DFT-LDA gives trigonal Ge2Sb2Se5 (P-3m1) (remark: doubtful: it includes the strain energy of another functional's geometry) a formation enthalpy of -0.24 eV per atom.

r2SCAN meta-GGA predicts that rhombohedral GeSb2SeTe3 (R3m) (remark: doubtful: it includes the strain energy of another functional's geometry) has a formation enthalpy of -0.11 eV per atom.

r2SCAN meta-GGA predicts that a sheet of SnGe3S2Se6 (remark: doubtful: it includes the strain energy of another functional's geometry) has a formation enthalpy of -0.21 eV per atom.

r2SCAN meta-GGA gives LuZrPt3Au (Cm) (remark: doubtful: it includes the strain energy of another functional's geometry) a formation enthalpy of -1.03 eV per atom.

DFT (PBE) gives monoclinic AlIn2Ga5As8 (Cm) a formation enthalpy of -0.32 eV per atom.

PBE+D3(BJ) gives monoclinic BiSb3STeSe4 (Cm) a formation enthalpy of -0.25 eV per atom.

DFT (PBEsol) predicts that monoclinic Cs4Bi3Cl3 (Cm) has a formation enthalpy of -1.04 eV per atom.

revTPSS predicts that hexagonal CdS (remark: doubtful: it includes the strain energy of another functional's geometry) has a formation enthalpy of -0.56 eV per atom. In the lab, it shows a formation enthalpy of -161.9 kJ/mol (single crystal, 298 K).

DFT (PBEsol) gives Hg2Ba4CoCuO8 (I4/mmm) a formation enthalpy of -1.69 eV per atom.

PET-MAD-S 1.6 (machine-learned potential) gives monoclinic Hg3ZnSe2TeS (Pm) a formation enthalpy of -0.34 eV per atom.

DFT-LDA predicts that Ga4SbP3 (P-43m) has a formation enthalpy of -0.28 eV per atom.

DFT (PBE) predicts that Hf3NbN4 (C2/m) has a formation enthalpy of -1.57 eV per atom.

r2SCAN meta-GGA gives tetragonal Co2ZrSi2 (I4/mmm) (remark: doubtful: it includes the strain energy of another functional's geometry) a formation enthalpy of -0.77 eV per atom.

PET-OMAD-S+D3(BJ) (machine-learned potential) gives monoclinic BiSb7Te3Se3 (Cm) a formation enthalpy of -0.13 eV per atom.

SCAN predicts that monoclinic Cd4SeTe3 (Cm) (remark: doubtful: it includes the strain energy of another functional's geometry) has a formation enthalpy of -0.52 eV per atom.

DFT (PBE) gives ZrTiGe2Si2 (F222) a formation enthalpy of -0.48 eV per atom.

WC gives tetragonal Zr2Hf2CN3 (I4/mmm) (remark: doubtful: it includes the strain energy of another functional's geometry) a formation enthalpy of -1.91 eV per atom.

rVV10 gives alpha-GeS a formation enthalpy of -0.43 eV per atom. In the lab, GeS (Pnma) shows a formation enthalpy of -69 kJ/mol (298 K).

DFT (PBE) predicts that rhombohedral Pb3Sn2S2Se3 (R-3m) has a formation enthalpy of -0.50 eV per atom.

PET-OMat-S (machine-learned potential) gives cubic YAg4In (F-43m) a formation enthalpy of -0.26 eV per atom.

LAK gives RbKH2In2B2P4O18 (P1) (remark: doubtful: it includes the strain energy of another functional's geometry) a formation enthalpy of -2.38 eV per atom.

r2SCAN meta-GGA predicts that monoclinic TiTaSi4 (C2/m) has a formation enthalpy of -0.40 eV per atom.

DFT (PBEsol) predicts that a sheet of Bi3SbO2S4 has a formation enthalpy of -0.60 eV per atom.

DFT (PBEsol) predicts that tetragonal FeMn (P4/mmm) (remark: doubtful) has a formation enthalpy of 0.01 eV per atom.